Simulation summary

BaMgAu2Al2 [P-3m1] by r2SCAN → ħω_p (intraband, unscreened) 5.03 eV, minimum Drude plasma frequency over polarization directions 1.10 eV, energy of the lowest plasmon mode 8.22 eV, localized surface plasmon resonance quality factor −ε1/ε2 at 633 nm 0.14, solar energy absorption of an opaque layer 39 %, luminous transmittance of a 10 nm thick film 29 %
Y2CeNa3O6 [C2/m, no. 12] by r2SCAN+U → average electron effective mass 1.30 m_e